Computed values

[PBEsol on r²SCAN+rVV10 geometries] RP-structured Ba4Ti3O10, (001) film, 0% biaxial, Fmm2, axes from the ideal Ruddlesden-Popper cell, labelled a ≤ b (remark: not checked against measurements): mean Born dynamical charge of barium in the a direction = 2.75 e, mean barium dynamical effective charge along the b axis = 2.75 e, mean barium Born dynamical charge along c = 2.83 e, mean Born dynamical charge of titanium in the a direction = 6.18 e, mean titanium dynamical effective charge along the b axis = 6.18 e, mean titanium Born dynamical charge along c = 5.89 e